Calculated properties

RPBE + defect scattering theory gives the O-vacancy pair (O$_{i}$–V$_{Zr}$) in Zr$_4$Al$_3$ [P6/mmm] (Zr vacancy on the 2d site) (remark: not checked against measurements; only metastable, as the same atoms are lower as a pair) a direction-averaged residual resistivity per atomic percent in the dilute limit of 49.2 μΩ cm per at.%.

r2SCAN+rVV10 gives polar orthorhombic (Pca21) Hf0.5Zr0.5O2 with Sc on 3.12% of the cation sites and H on 1.56% of the anion sites (stress-free, one quasi-random Zr16Hf15ScO63H cell) a volume per cation of 33.47 Å³ and a mean polar shift of the anions from ideal fluorite positions of 0.284 Å.

rev-vdW-DF2 gives Ti at the coincidence interface of Cu(111) with two sheets of graphene (one solute atom per 0.66 nm², matched at 12:13 surface cells, rotated by 16.1°, graphene strained by -1.5% and -1.5%) (remark: the same calculation in r2SCAN missed its lab check; an idealized interface, with no sites tried inside the graphene) a Rice–Wang ΔW$_{sep}$ per solute atom (solute on the graphene fracture surface, < 0 if embrittling) of 3.61 eV.

r2SCAN+rVV10 predicts that an O vacancy near the interface of amorphous Al2O3 on SnO(001) (2.8 Å into the SnO from interface 2, at a site bonded to 4 Sn) (remark: one site in one model; not converged with the cell's size; the same calculation in HSE06 missed its lab check) has a Hubbard U of the defect level, U_eff, with q = +1 as the middle charge state of 0.23 eV.

rev-vdW-DF2//r2SCAN+rVV10 predicts that the reaction Al(py)2* + 3 F* → Al vacancy + AlF3(py)2(g) (py = pyridine) at a top Al atom (originally bonded to 5 F) on amorphous AlF3 (1.39 nm² cell) (remark: not checked against measurements; a state may be metastable; one site of one small amorphous model) has an E$_{des}$(etch product) of 3.81 eV.

r2SCAN gives the S-H pair (S$_{As}$–H$_{i}$) in zinc-blende gallium arsenide [F-43m] (charge 0, C3v symmetry, atom: the defect's S, with 3 Ga as neighbours) an Einstein frequency along the stiffest axis (all other atoms fixed) of 268 cm⁻¹, a single-atom vibrational frequency along the axis of intermediate stiffness with all other atoms frozen of 268 cm⁻¹ and an Einstein wavenumber along the softest principal axis (all other atoms fixed) of 197 cm⁻¹.

transition-state theory on r2SCAN+rVV10 gives the etch step (*O)3SiF + CF3(g) → (*O)2SiF(CF3) + *O• (CF3• breaking the Si-O back bond, from the Si side) on SiO$_2$(101) (α-cristobalite, 4.9 F/nm²) (supercell cross-section 1.63 nm²) (remark: this method missed its lab check on barriers; a lower path may exist; semilocal DFT tends to lower or remove radicals' barriers) a log10 reaction rate (s⁻¹ per free site, from gas, 1 Torr, 25 °C) of -38.5, a log10 reaction rate (s⁻¹ per free site, from gas, 1 Torr, 250 °C) of -21.1, a log10 reaction rate (s⁻¹ per free site, from gas, 1 Torr, 600 °C) of -11.7, a log10(k/s⁻¹) for barrier crossing from the adsorbed state at 25 °C of -31.0 and a log10(k/s⁻¹) for barrier crossing from the adsorbed state at 250 °C of -12.7.

DD-PBE0 + transition-state theory with r2SCAN prefactors gives F occupying the oxygen site in amorphous 5:1:3 In-Ga-Zn oxide (mean value over the sites) (remark: a learned potential made the glass; not checked against measurements; a lower hop is often missed; one hop doesn't show how mobile it is) a lg of the lowest-barrier F migration-hop rate in s⁻¹, charge +1, at 100 °C of -6.6, a lg of the lowest-barrier F migration-hop rate in s⁻¹, charge +1, at 250 °C of -1.0 and a lg of the lowest-barrier F migration-hop rate in s⁻¹, charge +1, at 400 °C of 2.2.

PBEsol on HSE06 geometries predicts that the Au-Li pair (Au$_{Si}$–Li$_{i}$) in diamond cubic silicon [Fd-3m] (charge -1, spin 1/2, about C1 symmetry, nucleus: Au with 4 Si at 2.35 to 2.44 Å and 1 Li at 2.44 Å, part of the defect, 2.44 Å from the atom with the most spin) (remark: transition-metal guests' couplings missed their lab check; the orbital term is left out, and may be large) has an A$_{iso}$(¹⁹⁷Au) of -3.95 MHz and a b(¹⁹⁷Au) (A$_∥$ = A$_{iso}$ + 2b) of 14.3 MHz.

r2SCAN+rVV10 gives the reaction O-SnMe3* + H2O → O-SnMe2(OH)* + CH4 (co-reactant's ligand exchange; following O-H* + SnMe4 → O-SnMe3* + CH4; the grafted Sn is bonded to one O of the surface) on hydroxylated wurtzite ZnO(0001), with 5.6 bridging OH per nm² (1.08 nm² cell) (remark: the polar slab has an unscreened field; the saddle covers only a later part of the step) a ν$_i$(TS), lower bound of 1092 cm⁻¹.

binary-encounter-Bethe (BEB) theory on G0W0 levels//ωB97X-D3(BJ) predicts that gaseous Zr(tBu)(OMe)3 (name: (tert-butyl)trimethoxozirconium) (remark: not checked against measurements) has a peak total electron-impact ionisation cross-section of 32.4 Å² and an electron ionization (EI) cross-section peak energy of 76 eV.

r2SCAN ΔSCF predicts that a Zn atom (with a share of the trapped electrons; neighbours O at 1.94, 1.98 and 2.46 Å; nearest metal Ga at 2.42 Å; 1.51 Å from the defect) at an O vacancy with one H 2.8 Å away (charge -1; as H on metal; the missing O was bonded to 1 Ga and 2 Zn; the metals nearest to the vacant site are Zn at 1.5 Å, Ga at 1.6 Å, Zn at 1.9 Å, Zn at 3.2 Å and Zn at 3.5 Å) in amorphous Ga-Zn mixed oxide with a molar Ga-to-Zn ratio of 1:5 (remark: not checked against measurements; a learned potential made the glass; metals trap two of the electrons, and in HSE06 such forms are almost never as stable as charge +1; without the cell's charged background, about 0.2 eV higher per unit of positive charge) has a core-electron binding energy shift ΔCEBE of Zn 2p from the Zn mean in the defect-free film of 0.24 eV.

optB88-vdW//rev-vdW-DF2 gives the reaction of adsorbed MoI$_4$ with adsorbed SiI$_3$ to adsorbed MoI$_3$ and adsorbed SiI$_4$ on Mo/Si-terminated tetragonal MoSi$_2$(110) (remark: this method puts whole depositions too far uphill) an energy of reaction with all species adsorbed separately of 1.06 eV.

r2SCAN gives N on P's site next to O on P's site in zinc-blende GaP [F-43m] (charge -1, atom: O with 3 Ga at 1.93 to 2.02 Å, part of the defect) a ground-state q$_{Bader}$(O) of -1.17 e.

rev-vdW-DF2//r2SCAN+rVV10 predicts that the reaction GeCl3* → GeCl2* + Cl* (decomposition of an adsorbed fragment; the group's Cl moves to a surface Ge atom that is two bonds from its site, and its Ge atom bonds to a surface Ge atom that is bonded to its site) at neighbouring atoms of two dimers in one row (Ge-GeCl3 and Ge-Cl) on Ge(001)-(2×1) with no spectator adsorbates around the reaction site (periodic surface cell, 2.56 nm²) (remark: r2SCAN+rVV10 missed its lab check on barriers; other bonds change too; the forward barrier counts from a state in which a bond has already changed; the surface rearranged as it relaxed) has an activation energy relative to the initial point of the path of 1.16 eV and a ΔE‡_rev of 0.13 eV.

r2SCAN+rVV10 predicts that the reaction Sn* + 4 F* + 2 CO(g) → Sn vacancy + SnF4(CO)2(g) at a top Sn atom (originally bonded to 5 O and 1 F) on fluorinated rutile SnO$_2$(110) surface with F coverage of 9.3 nm⁻² (1.29 nm^2 surface supercell) (remark: not checked against measurements; sensitive to the slab's thickness) has a total reaction energy per atom removed of 5.33 eV.

r2SCAN gives a Zn atom (bonded to 5 O; 3.14 Å from the defect) at interstitial H (charge -1; as H on metal; nearest metals Zn at 1.6 Å, Zn at 1.7 Å, Zn at 2.3 Å, Zn at 2.5 Å and Ga at 2.9 Å) in amorphous Ga-Zn mixed oxide with a molar Ga-to-Zn ratio of 1:2 (remark: not checked against measurements; a learned potential made the glass; usually not the lowest form at this charge; without the cell's charged background, about 0.2 eV higher per unit of positive charge; with the core hole its sign may differ) a ΔE$_B$(Zn 1s, initial state) with respect to the pristine-film Zn average of -0.19 eV and a Zn 1s binding energy shift in the initial-state approximation, relative to the same atom without the defect of 0.03 eV.

r2SCAN predicts that an O atom (neighbours In at 2.10 Å (which has 5 O), In at 2.11 Å (6 O), In at 2.11 Å (5 O); 3.02 Å from the defect) at an O vacancy holding one H (charge -1; as H on metal; the missing O was bonded to 2 In and 1 Ga; nearest metals In at 1.9 Å, In at 2.1 Å, Ga at 2.4 Å, Ga at 3.3 Å and Ga at 3.4 Å) in In-Ga-Zn oxide (amorphous, 3:2:1 metal atomic ratio) (remark: such values missed their lab check; a learned potential made the glass; it may ionize in a larger cell; metals trap two of the electrons, and in HSE06 such forms are almost never as stable as charge +1) has a ¹⁷O C_Q of 5.84 MHz and an EFG tensor asymmetry of 0.10.

r2SCAN + T-matrix and Boltzmann transport predicts that Sb on the Mg site in magnesium oxide [Fm-3m] (defects of charge -1 at 1 × 10²⁰ cm⁻³, no scattering by free electrons or holes) (remark: this method missed its lab check on dopants that give free carriers) has an avg. phonon-defect scattering rate (ΔM only, f = 2 THz) of 2.4 ns⁻¹, an avg. phonon-defect scattering rate (ΔM only, f = 3 THz) of 32 ns⁻¹, an avg. phonon-defect scattering rate (ΔM only, f = 4 THz) of 400 ns⁻¹, an avg. phonon-defect scattering rate (ΔM only, f = 6 THz) of 68 ns⁻¹, an avg. phonon-defect scattering rate (ΔM only, f = 8 THz) of 29 ns⁻¹ and an avg. phonon-defect scattering rate (ΔM only, f = 12 THz) of 21 ns⁻¹.

r2SCAN predicts that an In atom (bonded to 5 O; 3.75 Å from the defect) at interstitial H (charge -1; as H on metal; nearest metals Ga at 1.8 Å, In at 1.9 Å, Zn at 3.0 Å, In at 3.4 Å and In at 3.4 Å) in In-Ga-Zn oxide (amorphous, 3:1:1 metal atomic ratio) (remark: not checked against measurements; a learned potential made the glass; usually not the lowest form at this charge; without the cell's charged background, about 0.2 eV higher per unit of positive charge; with the core hole its sign may differ) has a ΔE$_B$(In 1s, initial state) with respect to the pristine-film In average of 0.07 eV and an In 1s binding energy shift in the initial-state approximation, relative to the same atom without the defect of 0.06 eV.

r2SCAN gives a Zn atom (bonded to 4 O; 2.21 Å from the defect) at an O vacancy holding two H (charge 0; as two H on metals; the missing O was bonded to 4 Zn; nearest metals Zn at 1.9 Å, Zn at 1.9 Å, Zn at 1.9 Å, Zn at 2.2 Å and Ga at 3.5 Å) in amorphous In-Ga-Zn oxide (In:Ga:Zn = 5:1:6) (remark: such values missed their lab check; a learned potential made the glass) a ⁶⁷Zn quadrupole coupling constant (C_Q) of 35.3 MHz and an EFG tensor asymmetry of 0.14.

r2SCAN predicts that the Zr-F pair (Zr on Cu's site and F on Cu's site) in copper [Fm-3m] (108-site supercell, 4.24 Å apart on lattice sites 3.57 Å apart, no shared host neighbours) has a minimum F-Cu distance of 2.20 Å and a displacement of F from the ideal lattice site of 0.64 Å.

PBEsol on HSE06 geometries gives Mn on Si's site in Si2N2O [Cmc21] (charge -2, spin 5/2, about C1 symmetry, nucleus: Si with 1 O at 1.64 Å and 3 N at 1.65 to 1.75 Å, 3.07 Å from the atom with the most spin) (remark: the isotropic part lacks core polarization) an isotropic hyperfine constant a(²⁹Si) of -4.09 MHz and an A$_{dip}$(²⁹Si) (A∥ = A$_{iso}$ + 2A_dip) of -0.49 MHz.

rev-vdW-DF2 gives Hacac adsorbed on Co/Si-terminated CoSi2(110) (Hacac: acetylacetone (enol)) a ΔE$_{ZPE}$ upon adsorption of -0.03 eV, a net Bader charge of the adsorbate of -2.25 e, an adsorption-induced work function shift Δφ for a surface area of 1.21 nm² per adsorbate of -0.59 eV and a highest unscaled harmonic adsorbate frequency ω$_{max}$ of 3012 cm⁻¹.

PBEsol predicts that H diffusion along the coincidence interface of Ru(0001) with Ta-terminated WC-type TaN(0001) (matched at 16:13 surface cells, rotated by 13.9°, TaN strained by 2.2% and 2.2%) (remark: the same calculation in r2SCAN missed its lab check; an idealized interface) has a substitutional H energy relative to the most stable H site there of 1.47 eV and an excess energy of H on an interstitial site over the most favorable H configuration there of 0.00 eV.

rev-vdW-DF2 predicts that CH$_2$OH coadsorbed with acac on Mo(110) (acac preadsorbed at 2.3 nm⁻²) (1.75 nm² cell, acac: acetylacetonate) (remark: this method missed its lab check on clean surfaces; the layer has a lower arrangement that the search missed) has an energy of formation from CH$_4$(g), H$_2$O(g) and H$_2$(g) of 0.86 eV.

HSE06 gives the Al-N pair (Al$_{Si}$–N$_{O}$) in zircon-type ZrSiO$_4$ (charge +3, spin 1/2, about C1 symmetry, nucleus: Al with 4 O at 1.70 to 1.81 Å, part of the defect, 2.94 Å from the atom with the most spin) a ²⁷Al C$_Q$ of -13.4 MHz, an asymmetry parameter of the electric-field-gradient (EFG) tensor of 0.65 and a Voronoi spin population of the atom of 0.000 electrons.

r2SCAN+rVV10 + harmonic transition-state theory on rescaled rev-vdW-DF2 geometries and vibrations gives O penetration into Ru(10-10) (10.1 oxygen adatoms per square nanometer (7 per cell), all left on the surface but the most weakly bound, which moves from its best surface site to its best buried site no deeper than 2.15 Å) (remark: not checked against measurements; a lower route may have been missed; the saddle leads to a state with another adatom moved) a decimal logarithm of the rate constant k in reciprocal seconds at 200 °C of -16.5, a decimal logarithm of the rate constant k in reciprocal seconds at 300 °C of -11.4 and a decimal logarithm of the rate constant k in reciprocal seconds at 400 °C of -7.8.

HSE06 gives Re on the Pb site in tetragonal PTO [P4mm] (remark: this charge state isn't settled) a minimum Re–O interatomic distance in charge state -1 of 2.02 Å, a displacement of Re from the lattice site in charge state -1 of 1.44 Å, a minimum Re–O interatomic distance in charge state -2 of 2.03 Å, a displacement of Re from the lattice site in charge state -2 of 1.47 Å, a minimum Re–O interatomic distance in charge state -3 of 2.04 Å and a displacement of Re from the lattice site in charge state -3 of 1.51 Å.

rev-vdW-DF2 on r2SCAN+rVV10 geometries predicts that the reaction Hf-O + CH3OH → Hf-OCH3 + H-O of one molecule with one Hf-O bond in amorphous HfSiO4 (mean over 3 typical bonds) (remark: the same calculation in r2SCAN+rVV10 missed its lab check on reaction energies; a learned potential made the glass; the search is unsure in glasses with a metal; at some sites the attacked bond doesn't fully break) has a ΔE$_r$ with respect to the isolated gas molecule and the empty glass host (exothermic if < 0) of 0.83 eV.

one-shot HSE06 on r2SCAN+rVV10 orbitals and geometries gives an isolated slab with 6 metal-atom layers built from bulk P21/c HfO$_2$ in the (-111) orientation (2 H$_2$O per side, doping 2 La_Hf and 1 V_O per 44 Å² cell, dopants in the top cation layer) (remark: not checked against measurements; includes a lasting rearrangement of the host) a La solution energy with hexagonal La$_2$O$_3$ as reactant and monoclinic HfO$_2$ as product of -0.189 eV per La.

DD-r2SCAN gives N in an interstitial position in monoclinic zirconium dioxide [P2$_1$/c] (net spin moment: 1 μB for charge +4, 0 μB for charge +3, metastable defect configuration for charge +3) (remark: one charge is never the lowest (negative U); the host also self-traps holes; such values missed their lab check) a Franck-Condon photoionization energy for hole release from charge +4 of 3.10 eV.